- bare HfO2(001) (monoclinic, rearranged, 11.4 HCl adsorbed per nm²), removal of one surface atom as HfCl4(g), surface area of 1.05 nm² per cell: r2SCAN+rVV10 (remark: not checked against measurements; a rebuilt layer, which a real surface needn't reach; an upper bound) removal energy (at the easiest site found, with any ligands taken from the surface) 2.41 eV
- initially clean TiN(100) after adsorption of 2.8 O atoms per nm², removal of one surface atom as TiO2(g), surface area of 0.71 nm² per cell: rev-vdW-DF2//r2SCAN+rVV10 (remark: not checked against measurements; a rebuilt layer, which a real surface needn't reach; an upper bound) removal energy (at the easiest site found, with any ligands taken from the surface) 6.16 eV
- surface obtained by adsorbing 1.7 HBr per nm² on bare a-InGaZnO4, removal of one surface atom as ZnBr2(g), surface area of 1.16 nm² per cell: RPBE//r2SCAN+rVV10 (remark: not checked against measurements; a rebuilt layer, which a real surface needn't reach; an upper bound; one patch of a glass that a learned potential made) removal energy (at the easiest site found, with any ligands taken from the surface) 1.82 eV
- initially bare AlN(10-10) after substitution of 1.1 N per nm², each by 3 F, removal of one surface atom as AlF3(g), surface area of 0.93 nm² per cell: RPBE//r2SCAN+rVV10 (remark: not checked against measurements; an upper bound) removal energy (at the easiest site found, with any ligands taken from the surface) 6.69 eV